{"compound": "CHCHCHCCHCH(a) → CHCHCCHCCH(a) + H(a) on the Rh(100) facet", "method": "rev-vdW-DF2", "length of the breaking C-H bond in the transition state [Å]": 1.38, "absolute value of the transition-state imaginary frequency, frozen slab [cm^-1]": 450, "Bader charge on the adsorbate in the transition state (net) [e]": -0.74, "ΔE_ZPE‡ for the forward reaction [eV]": -0.18}